Simulation summary

Q: What does rev-vdW-DF2 give for an ordered monolayer of the phosphonic acid C18H39O3P (R-PO(OH)2 → RPO3H* + H*, R = octadecyl, H* on a surface anion) on bare rutile GeO<sub>2</sub>(110) (coverage 2.8 molecules nm⁻², 1 per surface cell) (remark: this kind of calculation missed its lab check; sensitive to the slab's thickness; such changes were mostly too negative)?
A: The work function shift ΔΦ on coating (vacuum-level step, excluding band bending) is -2.37 eV.

Q: What does optB88-vdW//rev-vdW-DF2 give for the reaction CH3CHC* → CH2CHC* + H* on Mo/Si-terminated tetragonal MoSi2(110) (remark: the same calculation in rev-vdW-DF2 missed its lab check)?
A: The activation barrier relative to the adsorbed reactant is 0.82 eV.

Task: estimate the RPBE//rev-vdW-DF2 result for CH3OH adsorbed on Ir(211) precovered with 1.6 (MeCp) per nm² (1.82 nm² cell) (remark: the same calculation in rev-vdW-DF2 missed its lab check on clean surfaces; the clean surface's cell may differ in width).
Answer: adsorption energy difference from the bare surface (positive if weaker) 0.20 eV

Task: estimate the HSE06//r2SCAN+rVV10 result for GaN(10-10):NH<sub>2</sub>,H (one NH<sub>2</sub> per top Ga, one H per top N) + 6.1 HF nm⁻² (0.99 nm² surface cell).
Answer: ΔE<sub>vac</sub> vs. the unmodified surface (referenced to the potential deep in the slab) 0.30 eV

Task: estimate the r2SCAN+rVV10 result for initially bare amorphous Al2O3, after replacing 5.4 O per nm² by 2 Cl each (1.11 nm² cell) (remark: a rebuilt layer, which a real surface needn't reach; one patch of a glass that a learned potential made).
Answer: E<sub>CBM</sub> − E<sub>vac</sub> for the slab's top half -3.26 eV

Task: estimate the r2SCAN result for a Zn atom (bonded to 4 O; 3.25 Å from the defect) at an O vacancy (charge +2; the missing O was bonded to 1 In and 3 Zn; nearest metals Zn at 1.7 Å, Zn at 1.9 Å, Zn at 2.5 Å, In at 2.7 Å and Zn at 3.3 Å) in amorphous In-Zn mixed oxide with a molar In-to-Zn ratio of 1:5 (remark: such values missed their lab check; a learned potential made the glass; includes a lasting rearrangement of the glass).
Answer: C_Q (e²qQ/h) of ⁶⁷Zn 14.7 MHz and EFG asymmetry parameter η 0.30

Q: What does LAK on r2SCAN geometries give for a Ga atom (bonded to 5 O; 2.43 Å from the defect) at interstitial H (charge -1; as a hydroxyl; nearest metals Ga at 2.4 Å, In at 2.6 Å, Ga at 2.6 Å, Ga at 2.9 Å and In at 3.2 Å) in amorphous In-Ga mixed oxide with a molar In-to-Ga ratio of 1:5 (remark: such values missed their lab check; a learned potential made the glass; metals trap two of the electrons, and in HSE06 such forms are almost never as stable as charge +1; includes a lasting rearrangement of the glass)?
A: The ⁷¹Ga quadrupole coupling constant (C_Q) is 12.1 MHz.

Task: estimate the rev-vdW-DF2 result for the decomposition of SiH<sub>3</sub>SiH<sub>2</sub>* to SiH<sub>3</sub>* + SiH<sub>2</sub>* on Si-terminated Mo<sub>3</sub>Si(110) with an overlayer of 14.8 Si atoms nm⁻² (surface cell area 1.35 nm²) (remark: the layer has a lower arrangement that the search missed).
Answer: breaking Si–Si bond length in the transition state 2.66 Å, rigid-slab imaginary frequency at the first-order saddle point, given as a positive number 148 1/cm, Q<sub>ads</sub>^TS (Bader, net) 0.03 e and zero-point energy correction to the forward activation energy -0.04 eV

Task: estimate the HISS result for aluminum on the zirconium site near the interface of a-ZrO<sub>2</sub> on a-Al<sub>2</sub>O<sub>3</sub> (1.3 Å into the amorphous ZrO2 from interface 1, at a site bonded to 7 O, Fermi level at the VBM of amorphous ZrO2, against fcc Al and hcp Zr) (remark: one site in one model; a hybrid's energy for a metal is a doubtful reference; not checked against measurements).
Answer: E<sub>form</sub>(q = -1) 6.18 eV

Task: estimate the r2SCAN+rVV10 result for a shorted capacitor of polar (Pca21) HfO2 (111) between Ru(0001) electrodes (6 cation planes thick, hcp Ru strained to fit the film, abrupt single-domain model, polarization counted from cubic fluorite, with 1/2 O removed and 1/2 N added for each outermost cation at its top interface, polarized toward the top interface) (remark: the same calculation in HSE06 missed its lab check).
Answer: electron barrier height for polarization directed away from the interface 2.04 eV, n-type Schottky barrier with polarisation pointing towards the interface 1.91 eV, hole SBH at the interface on the tail side of the polarization vector 2.90 eV and Schottky barrier for holes Φ<sub>Bp</sub> (P toward the contact) 3.02 eV

Task: estimate the HSE06 ΔSCF on r2SCAN+rVV10 geometries result for an O atom (bonded to Mo, and to Zn of the surface; one of 2 alike) of intact adsorbed MoO2Cl2 on bare zinc-blende ZnS(110) (coverage 0.82 per nm²) (remark: its lab check passed, but had no case like this; less sure, as electrons probably drifted into a level that the hole pulls down).
Answer: BE(O 1s) relative to E<sub>vac</sub> of the surface prior to adsorption (single-line experimental calibration) 536.87 eV

Task: estimate the r2SCAN on HSE06 geometries result for nickel on the zirconium site in monoclinic zirconia (charge -2, spin 1, about C1 symmetry, nucleus: O with 2 Zr at 2.00 to 2.03 Å and 1 Ni at 2.04 Å, 2.04 Å from the atom with the most spin) (remark: in a test radical the isotropic part was over 25% off the all-electron value).
Answer: isotropic ¹⁷O hyperfine constant A<sub>iso</sub> -21.8 MHz and ¹⁷O dipolar hyperfine coupling T (A∥ = a<sub>iso</sub> + 2T) -6.32 MHz

Q: What does r2SCAN on r2SCAN+rVV10 geometries give for a free-standing (001) film of 6 cation layers cut from antipolar orthorhombic (Pbca) HfO2 (indexed on a 10.0 × 5.2 × 5.0 Å cell, bare, doped with 2 N for O and 1 O vacancy per 52 Å² cell, dopants in the second cation layer) (remark: not checked against measurements; includes a move of the O vacancy to the surface)?
A: The dissolution energy of N from NH<sub>3</sub> with formation of H<sub>2</sub>O is 2.640 eV per N and the E<sub>vac</sub> offset change vs. undoped film (dopant-side face − far face) is -0.12 eV.

Q: What does r2SCAN give for S on N's site next to a vacancy of N in wurtzite AlN (P63mc) (in its lowest form at each charge) (remark: not checked against measurements)?
A: The lowest principal elastic dipole moment at charge 0 (positive sign: defect expands the lattice) is 12.3 eV, the median of the three elastic dipole tensor eigenvalues for the defect with charge 0 (positive when the crystal tends to expand) is 13.3 eV and the maximum eigenvalue of the elastic dipole tensor P<sub>ij</sub> for q = 0 (positive = expansive) is 26.3 eV.

Task: estimate the HSE06-D3(BJ)//r2SCAN+rVV10 result for the reaction Sn* + 4 F* + 4 SiI4(g) → Sn vacancy + SnI4(g) + 4 SiFI3(g) at a top Sn atom (originally bonded to 5 O and 1 F) on fluorinated rutile SnO<sub>2</sub>(110) (9.3 F/nm²) (1.29 nm² surface cell) (remark: r2SCAN+rVV10 missed its lab check on which materials etch; sensitive to the slab's thickness).
Answer: ΔE<sub>overall</sub> per atom removed 1.11 eV

Task: estimate the r2SCAN+rVV10 with HSE06 band edges result for carbon on the magnesium site in ordered Mg<sub>0.75</sub>Cd<sub>0.25</sub>Te (P-43m) (ordered alloy, under the most favorable growth conditions for the defect, Δμ_C = 0 eV and Δμ_Mg = -1.96 eV relative to the elemental phases) (remark: not checked against measurements).
Answer: E<sub>f</sub>(q = +2, E<sub>F</sub> = E<sub>VBM</sub>) 3.62 eV, E<sub>f</sub>(q = +1, E<sub>F</sub> = E<sub>VBM</sub>) 4.14 eV, E<sub>f</sub>(q = 0, E<sub>F</sub> = E<sub>VBM</sub>) 5.13 eV, E<sub>f</sub>(q = -1, E<sub>F</sub> = E<sub>VBM</sub>) 7.37 eV, E<sub>f</sub>(q = -2, E<sub>F</sub> = E<sub>VBM</sub>) 9.72 eV and formation energy with the Fermi level at midgap 5.13 eV